DFT results

Crystal  Symmetry  Case  Method  Remark  Isotropic ¹¹⁹Sn hyperfine coupling a [MHz]  Axial ¹¹⁹Sn hyperfine coupling b (A∥ = a + 2b) [MHz]
rutile SnO2  P42/mnm  Sc on Sn's site, charge 0, spin 1/2, about Cs symmetry, nucleus: Sn with 6 O at 2.00 to 2.16 Å, 2.16 Å from the atom with the most spin  HSE  the isotropic part lacks core polarization  118  4.79